According to DFT-PBEsol, tetragonal Mg₂Ru₂Y (I4/mmm) has a bulk modulus of 87 GPa.